Computed values

Formula & System & Theory & Remark & ETS − EIS, with the adsorbed reactant as initial state [eV] \\
\hline
reaction Al(CH3)2Cl* → Al(CH3)2* + Cl* on Al-terminated RuAl(100) precovered with 2.5 acac per nm² & 1.61 nm² cell, acac: acetylacetonate & r2SCAN+rVV10//rev-vdW-DF2 & the same calculation in rev-vdW-DF2 missed its lab check on clean surfaces' barriers; the saddle has no imaginary mode on a rigid slab & 0.94 \\
the reaction Si2H6* → 2 SiH3* on Ni/Si-terminated NiSi(111) precovered with 1.9 acac per nm² & 1.54 nm² cell, acac: acetylacetonate & RPBE//rev-vdW-DF2 & the path may rise further; only an estimate, as no saddle converged; the reactant is unbound in this method, so this means little & 0.89 \\
elementary step *OH → *H + *O on Ir(100) & - & RPBE//rev-vdW-DF2 & - & 0.91 \\
carbon-depositing step CHCHCHC* → CHCHCH* + C* on the (100) face of rhodium & - & rev-vdW-DF2 & this method missed its lab check & 0.69 \\